Calculated properties

SevenNet-l3i5 (machine-learned potential) gives AgTl4AlSe8 in P-42m (at the lattice parameters of AgIn4AlSe8) a lowest ω_opt(Γ) (< 0 if imaginary) of 21.27 cm^-1.